Computed values

layered LiFe(SO4)(OH) / HSE06 / calculated bandgap energy: 4.18 eV